Calculated properties

gas-phase dissociative attachment (e + GaCl2(OH2) → Cl + GaCl(OH2)⁻, anion made up of weakly associated fragments) was studied in r2SCAN-D4//ωB97X-D3(BJ) (remark: not checked against measurements), where its thermochemical threshold energy at 0 K equals 2.11 eV.